Computed values

CuSc₃O (space group Pm3̄m)
functional: SevenNet-l3i5 (machine-learned potential)
lowest ω_opt(Γ) (< 0 if imaginary): 57.98 1/cm